* CaLaCu<sub>4</sub> in Immm, no. 71: DFT (r2SCAN) reflectivity (450 nm) 48 %, reflectivity (550 nm) 49 %, reflectivity (633 nm) 66 %, reflectivity (650 nm) 67 %
* Sr<sub>2</sub>AuZn<sub>4</sub>Al<sub>3</sub> in P-4m2, no. 115: DFT (r2SCAN) reflectivity (450 nm) 52 %, reflectivity (550 nm) 65 %, reflectivity (633 nm) 65 %, reflectivity (650 nm) 65 %
* Ni<sub>2</sub>GaGe<sub>2</sub> in Pmmn, no. 59: DFT (r2SCAN) reflectivity (450 nm) 54 %, reflectivity (550 nm) 60 %, reflectivity (633 nm) 60 %, reflectivity (650 nm) 60 %
* CaYMgAl in F-43m, no. 216: DFT (r2SCAN) reflectivity (450 nm) 53 %, reflectivity (550 nm) 53 %, reflectivity (633 nm) 57 %, reflectivity (650 nm) 56 %
* Ir<sub>5</sub>Pd in Cmmm, no. 65: DFT (r2SCAN) reflectivity (450 nm) 75 %, reflectivity (550 nm) 76 %, reflectivity (633 nm) 78 %, reflectivity (650 nm) 78 %
* Ti<sub>2</sub>PdAl in Cmmm, no. 65: DFT (r2SCAN) reflectivity (450 nm) 50 %, reflectivity (550 nm) 53 %, reflectivity (633 nm) 55 %, reflectivity (650 nm) 56 %
* GeSe2F5 in C2/m: r2SCAN+rVV10 reflectivity (450 nm) 13 %, reflectivity (550 nm) 12 %, reflectivity (633 nm) 11 %, reflectivity (650 nm) 11 %
* Sc<sub>2</sub>TiIr<sub>5</sub>B<sub>2</sub> in P4/mbm, no. 127: DFT (r2SCAN) reflectivity (450 nm) 51 %, reflectivity (550 nm) 50 %, reflectivity (633 nm) 51 %, reflectivity (650 nm) 50 %
* ordered Ti<sub>2</sub>In<sub>0.5</sub>Ga<sub>0.5</sub>N in P-6m2, no. 187: DFT (r2SCAN) reflectivity (450 nm) 51 %, reflectivity (550 nm) 55 %, reflectivity (633 nm) 53 %, reflectivity (650 nm) 53 %
* Sr<sub>2</sub>Pt<sub>3</sub>GeSi<sub>4</sub> in P-4m2, no. 115: DFT (r2SCAN) reflectivity (450 nm) 48 %, reflectivity (550 nm) 57 %, reflectivity (633 nm) 61 %, reflectivity (650 nm) 62 %
* Sc<sub>4</sub>MgAg in P4/mmm, no. 123: DFT (r2SCAN) reflectivity (450 nm) 49 %, reflectivity (550 nm) 57 %, reflectivity (633 nm) 57 %, reflectivity (650 nm) 56 %
* Sr<sub>2</sub>Ni<sub>2</sub>In in Immm, no. 71: DFT (r2SCAN) reflectivity (450 nm) 55 %, reflectivity (550 nm) 53 %, reflectivity (633 nm) 56 %, reflectivity (650 nm) 56 %
* TiIr<sub>2</sub>Cu in P4/mmm, no. 123: DFT (r2SCAN) reflectivity (450 nm) 66 %, reflectivity (550 nm) 65 %, reflectivity (633 nm) 61 %, reflectivity (650 nm) 60 %
* LaNi<sub>4</sub>Ga<sub>8</sub> in I4/mmm, no. 139: DFT (r2SCAN) reflectivity (450 nm) 50 %, reflectivity (550 nm) 53 %, reflectivity (633 nm) 54 %, reflectivity (650 nm) 54 %
* TiNb in P4/nmm, no. 129: DFT (r2SCAN) reflectivity (450 nm) 49 %, reflectivity (550 nm) 51 %, reflectivity (633 nm) 57 %, reflectivity (650 nm) 59 %
* CaPd2Si in Pnma: DFT (r2SCAN) reflectivity (450 nm) 45 %, reflectivity (550 nm) 52 %, reflectivity (633 nm) 49 %, reflectivity (650 nm) 49 %
* Ti5Au2Si2 in Cmce: DFT (r2SCAN) reflectivity (450 nm) 51 %, reflectivity (550 nm) 51 %, reflectivity (633 nm) 55 %, reflectivity (650 nm) 57 %
* michenerite (BiPdTe): r2SCAN+rVV10 reflectivity (450 nm) 61 %, reflectivity (550 nm) 54 %, reflectivity (633 nm) 54 %, reflectivity (650 nm) 55 %
* SrPtIn<sub>3</sub> in I4mm, no. 107: DFT (r2SCAN) reflectivity (450 nm) 47 %, reflectivity (550 nm) 58 %, reflectivity (633 nm) 69 %, reflectivity (650 nm) 69 %
* Hf2Nb2Zn in I4/mmm: DFT (r2SCAN) reflectivity (450 nm) 57 %, reflectivity (550 nm) 52 %, reflectivity (633 nm) 57 %, reflectivity (650 nm) 57 %
* La<sub>2</sub>Mg<sub>4</sub>NiAg in Amm2, no. 38: DFT (r2SCAN) reflectivity (450 nm) 60 %, reflectivity (550 nm) 65 %, reflectivity (633 nm) 66 %, reflectivity (650 nm) 65 %
* SrMg4ZnIn2 in R-3m: DFT (r2SCAN) reflectivity (450 nm) 80 %, reflectivity (550 nm) 78 %, reflectivity (633 nm) 75 %, reflectivity (650 nm) 76 %
* LaPd<sub>6</sub>Ga<sub>4</sub> in P-6m2, no. 187: DFT (r2SCAN) reflectivity (450 nm) 51 %, reflectivity (550 nm) 53 %, reflectivity (633 nm) 54 %, reflectivity (650 nm) 54 %
* Ni<sub>8</sub>Ge<sub>2</sub>Si in C2/m, no. 12: DFT (r2SCAN) reflectivity (450 nm) 47 %, reflectivity (550 nm) 54 %, reflectivity (633 nm) 58 %, reflectivity (650 nm) 60 %
* SrPt<sub>2</sub>Al<sub>2</sub> in I4/mmm, no. 139: DFT (r2SCAN) reflectivity (450 nm) 57 %, reflectivity (550 nm) 72 %, reflectivity (633 nm) 74 %, reflectivity (650 nm) 73 %
* SrAg<sub>3</sub>In in Imma, no. 74: DFT (r2SCAN) reflectivity (450 nm) 66 %, reflectivity (550 nm) 78 %, reflectivity (633 nm) 78 %, reflectivity (650 nm) 78 %
* Au<sub>6</sub>ZnAl in P-6m2, no. 187: DFT (r2SCAN) reflectivity (450 nm) 42 %, reflectivity (550 nm) 74 %, reflectivity (633 nm) 83 %, reflectivity (650 nm) 84 %
* RhIrZnGe in F-43m, no. 216: DFT (r2SCAN) reflectivity (450 nm) 51 %, reflectivity (550 nm) 50 %, reflectivity (633 nm) 49 %, reflectivity (650 nm) 50 %
* Dy<sub>2</sub>Al in Pnma, no. 62: DFT (r2SCAN) reflectivity (450 nm) 48 %, reflectivity (550 nm) 52 %, reflectivity (633 nm) 52 %, reflectivity (650 nm) 53 %
* ordered Sr<sub>0.25</sub>Ca<sub>0.75</sub>Zn in P4/mmm, no. 123: DFT (r2SCAN) reflectivity (450 nm) 59 %, reflectivity (550 nm) 59 %, reflectivity (633 nm) 49 %, reflectivity (650 nm) 48 %
* URuSb<sub>2</sub> in P4/nmm, no. 129: DFT (r2SCAN) reflectivity (450 nm) 51 %, reflectivity (550 nm) 55 %, reflectivity (633 nm) 58 %, reflectivity (650 nm) 58 %
* Sr<sub>2</sub>CaSi<sub>6</sub> in P6/mmm, no. 191: DFT (r2SCAN) reflectivity (450 nm) 25 %, reflectivity (550 nm) 55 %, reflectivity (633 nm) 67 %, reflectivity (650 nm) 69 %